Simulation summary

The band of the antisymmetric deformation of CH3 bonded to C (mixed with the antisymmetric deformation of CH3 bonded to N; scissor of CH2 bonded to C and N; 5 modes per cell) at the reacting site before the step (O)2Hf(NEtMe)2* + H2O → (O)2Hf(NEtMe)(OH)* + HNEtMe (earlier: Hf(NEtMe)4 binds at O-H and loses NEtMe as HNEtMe, then the grafted group loses NEtMe as HNEtMe to another O-H) on a-SiO2 terminated by OH at an areal density of 4.1 nm⁻² (supercell cross-section 1.5 nm²) was studied in r2SCAN+rVV10 (remark: one small patch, and a learned potential made the glass), where its contribution of the assigned motion to the band equals 53 %.